Simulation summary

| Compound | Space group | Case | Method | Remark | Result |
|---|---|---|---|---|---|
| AlBAs2 | R3m | (11-20) surface, 16.7 Å film | HSE06@PBE | - | calculated bandgap 0.93 eV |
| Sn2SeS3 | P-3m1 | - | PBE+D3(BJ) | - | ΔEf -0.50 eV per atom |
| LuTaO4 | P2/c | - | DFT (PBEsol) | doubtful: it includes the strain energy of another functional's geometry | ΔEf -3.35 eV per atom |
| tetragonal N5Sc4Y | I4/m, no. 87 | - | DFT (PBE) | - | a-axis length 7.271 Å; c-axis length 4.618 Å; mass per unit volume 4.609 g/cm3; ⟨dNN⟩ 2.234 Å; shortest interatomic distance 2.216 Å |
| cubic Al2CoRu | Fm-3m, no. 225 | Sn substitutional on Al (Sn_Al), 1 of 16 replaced | SevenNet-l3i5 (machine-learned potential) | - | energy of substitution 1.88 eV |
| orthorhombic CdMgO4Zn2 | Amm2, no. 38 | - | DFT (PBEsol) | doubtful | total (electronic + ionic) dielectric constant 9.5 |
| rhombohedral Cu4Pt (10-11) surface | R-3m, no. 166 | 9.1 Å thick film | revPBE | - | calculated bandgap 0.00 eV |
| alpha-TeO2 | P41212 | (001) surface, 7.4 Å film | DFT (PBEsol) | - | ⟨dNN⟩ 1.899 Å; slab thickness between the outermost nuclei 5.758 Å; shortest interatomic distance 1.897 Å |
| triclinic Ge2SeSnTe2 | P1, no. 1 | - | r2SCAN meta-GGA | - | effective mass of electrons 0.21 m_0 |
| β-NNb2 (10-10) surface | P-31m, no. 162 | 9.1 Å thick film | DFT (PBEsol) | - | γ_surf 3.01 J/m^2 |
| MgZn4O5 | I4/mmm | (110) surface, 8.5 Å film | r2SCAN meta-GGA | - | ⟨dNN⟩ 2.112 Å; slab thickness between the outermost nuclei 6.444 Å; shortest interatomic distance 2.080 Å |
| Au2Pd | - | (001) film, thickness ~12 Å, Ag replacing the outermost Au atoms | DFT (PBE) | - | ⟨dNN⟩ 2.820 Å; geometric thickness (center to center of the outermost atoms) 9.729 Å; substituent–host NN distance in the slab 2.812 Å |